Computed values

[the RPA on the bulk modulus (on r2SCAN's orbitals)] LiY2GaO (P4/mmm, tetragonal): bulk modulus by the RPA = 84.7 GPa
[r2SCAN+rVV10] 3R-AgInO2: formation energy = -1.27 eV/atom
[r²SCAN] La3Al5TaO14 (C2, monoclinic) (remark: the magnetic order is undecided): magnetic moment = 0.04 μB/atom
[r2SCAN+rVV10] Zn2GeSiP4 (I-4, tetragonal): formation energy = -0.34 eV/atom
[r2SCAN+rVV10] MgInF5 (C2/c, monoclinic): density = 4.29 g/cm³, energy above competing phases = 27 meV/atom, cohesive energy = 4.53 eV/atom
[r²SCAN] Hf3ZrC2 (R-3m, rhombohedral): density = 10.78 g/cm³, energy above competing phases = 16 meV/atom, cohesive energy = 7.43 eV/atom, states at Fermi level = 0.32 per eV per atom
[r2SCAN+rVV10] YGaTe3 (Cmc21, orthorhombic): volume = 34.0 Å³/atom
[HSE] NiVO4 (C2/c, monoclinic): bulk modulus = 92.7 GPa, shear modulus in HSE06 = 61 GPa, Young's modulus in HSE06 = 150 GPa
[r²SCAN] TiNiSi-type MnCoSi: formation energy = -0.46 eV/atom
[r²SCAN] MnCu7(2 1 1) surface (Fm-3m, cubic): surface energy = 1.70 J/m2
[derived from r2SCAN and from the RPA on formation and cohesion (on r2SCAN's orbitals)] Sc5AlSe4 (I4/m): excess of the RPA's formation energy over the functional's = 0.055 eV per atom
[r²SCAN] Hf6Co8Be15 (R3m, rhombohedral): formation energy = -0.27 eV/atom
[HSE] LaCuNb2O7 (I-4m2, tetragonal): calculated band gap = 0.85 eV
[a search for hops corrected in HSE06 (with a learned potential, which alone relaxed some or all structures)] chalcopyrite MgSiAs2 (I-42d, tetragonal), ion: Mg, by: vacancy, directions: 1: migration barrier for Mg by vacancies along the easiest path, by HSE06 = 0.54 eV
[r²SCAN] LiInAs2O7 (C2, monoclinic): magnetic moment = 0.00 μB/atom
[r²SCAN] Sc2TeSe2 (C2/m, monoclinic): formation energy = -1.78 eV/atom